1T-HfS2 in P-3m1, W on Hf's site / HSE06 / distance from the W atom to its nearest neighbour, S (charge +2) 2.29 Å / displacement of the W atom from the lattice site (charge +2) 0.29 Å / distance from the W atom to its nearest neighbour, S (charge +1) 2.29 Å / displacement of the W atom from the lattice site (charge +1) 0.14 Å / distance from the W atom to its nearest neighbour, S (charge 0) 2.45 Å / displacement of the W atom from the lattice site (charge 0) 0.00 Å